DFT results

3C-SiC in F-43m, vacancy of C next to a vacancy of Si, in its lowest form at each charge / DFT-r2SCAN (remark: not checked against measurements) / charge-state -1 relaxation volume, Fermi level pinned to the valence band edge: -1.1 Å^3 / charge-state -1 relaxation volume, Fermi level pinned to the conduction band edge: -0.6 Å^3 / (dE_f/dε_∥)_min over orientations, (001) biaxial strain, tension positive, q = -1, E_F = E_VBM: -30 meV/% / upper bound over defect orientations of the formation energy change per unit tensile biaxial strain in the (001) plane, charge -1, Fermi level at VBM: 46 meV/% / dE_f/dε for uniaxial stress ∥ [110] (ε > 0 in tension, q = -1, E_F = E_VBM, min. over orientations): -27 meV/% / formation energy change per unit tensile strain under [110] uniaxial stress, highest value over orientations, q = -1, E_F at the valence band maximum: 51 meV/%